{"compound": "Sr₃BiCuTi₃O₁₂", "space_group": "R3c", "method": "r²SCAN", "magnetization M [μB per atom]": 0.00}
{"compound": "TiTa2Si2B4", "space_group": "Immm", "method": "r²SCAN", "magnetization M [μB per atom]": 0.00}
{"compound": "GdLu₆AlMo₁₂O₄₈", "space_group": "P1", "method": "r²SCAN", "remark": "the magnetic order is undecided", "magnetization M [μB per atom]": 0.10}
{"compound": "Ge₉Te₄S₁₆", "space_group": "I4̄", "method": "r²SCAN", "magnetization M [μB per atom]": 0.00}